crystal, space group, theory, atomic volume [Å^3/atom]
Ta3MoSe6, R3, GGA-PBEsol, 19.8